DFT results

Compound & Case & Method & Remark & Result \\
\hline
amorphous In-Ga-Zn oxide (In:Ga:Zn = 1:1:2) & O atom (bonded to 1 In, 1 Ga and 1 Zn at 1.82 to 2.03 Å), defect-free, quenched sample 2 & r²SCAN with semicore states & such values missed their lab check; a learned potential made the glass & electric quadrupole coupling constant C_Q of the O-17 nucleus 4.69 MHz \\
Be + Mo system (two neutral atoms in free space) & screened-to-unscreened ratio of the internuclear potential, for the lowest state found & scalar-relativistic r²SCAN & not checked against measurements & interatomic screening function at 0.8 Å separation 0.0277; interatomic screening function at 0.9 Å separation 0.0192; interatomic screening function at 1 Å separation 0.0133; interatomic screening function at 1.1 Å separation 0.00926; interatomic screening function at 1.2 Å separation 0.00667; interatomic screening function at 1.3 Å separation 0.00494 \\
a free-standing (100) film of 7 cation layers cut from body-centred tetragonal (P42/mnm) GaN & indexed on a 5.5 × 5.5 × 3.2 Å cell, bare & one-shot HSE06 on r²SCAN+rVV10 orbitals and geometries & not checked against measurements & surface formation energy (mean of both faces) 1.2 J/m2; energy difference ΔE relative to the bulk P63mc wurtzite polymorph 290.8 meV per cation; energy of the crystal that it was cut from relative to the bulk wurtzite (P63mc) phase 104.0 meV per cation \\
the gas-phase reaction GeMe3F → GeMe3 + F & - & a collision-limit estimate on ωB97M-V//PBE0-D3(BJ) & not checked against measurements & maximum possible log10 k∞ at 200 °C, k∞ in s⁻¹ -44.4; maximum possible log10 k∞ at 300 °C, k∞ in s⁻¹ -33.6; maximum possible log10 k∞ at 400 °C, k∞ in s⁻¹ -26.0 \\